Calculated properties

Compound  Space group  System  Theory  Mean tensile surface stress (τ_11 + τ_22)/2 [N/m]
half-Heusler NbFeSb  -  (100) facet, outermost layer half a layer of Fe, subsurface NbSb  DFT-r2SCAN  0.9
Cs3Y2Br9  R-3c, no. 167  (11-20) facet, outermost layer 2 Br, subsurface 2 Cs  r2SCAN+rVV10  -0.1
Zr2Ta3Ir  P6_3/mmc, no. 194  (0001) facet, outermost layer half a layer of Ir, subsurface Zr  DFT-r2SCAN  2.4
rock-salt LaSb  Fm-3m  (111) surface, ending in half a plane of La over Sb  r2SCAN+rVV10  -0.4